Calculated properties

We ran HSE06 on ErZrCo2 in Fm-3m (-3% (110) biaxial strain) and found that its magnetic moment is 1.10 μ_B/atom. We ran rev-vdW-DF2 on TiMnTe4 in C2/m (pressure: 4 GPa) and found that its magnetic moment is 0.41 μ_B/atom. We ran AM05 on Zr2MnIn in P4/mmm (at 7.5 GPa) and found that its magnetic moment is 0.70 μ_B/atom. We ran r²SCAN on FeCo9Pt2 in P3m1 (+1% biaxial strain in the (11-20) plane) and found that its magnetic moment is 1.65 μ_B/atom. When Mn5Ge2 in C2/c is calculated with BLYP, the magnetic moment is 2.17 μ_B/atom. Measurements on Mn5Ge2 (κ, low-temperature phase) find a saturation moment per atom of 0.14 μB (100 K, N-type ferrimagnet, compensation point 395 K). We ran rev-vdW-DF2 on BiVSe4 in C2/m and found that its magnetic moment is 0.07 μ_B/atom. We ran rMS-RPBEl on La2FeO4 in I4/mmm and found that its magnetic moment is 0.47 μ_B/atom. We ran r²SCAN on TaWIr3Co3 in Amm2 (pressure: 5 GPa) and found that its magnetic moment is 0.34 μ_B/atom. We ran PBEsol on CrRh4CuAl2 in P4/mmm and found that its magnetic moment is 0.28 μ_B/atom. We ran HSE06 on CsCrSO6 in P312 (parallel (FM) spin order) and found that its magnetic moment is 0.11 μ_B/atom. We ran PBEsol+SOC on CoZrO3 in R-3 and found that its magnetic moment is 0.60 μ_B/atom. We ran r²SCAN+D3(BJ) on TiVPtSe6 in Cm and found that its magnetic moment is 0.12 μ_B/atom.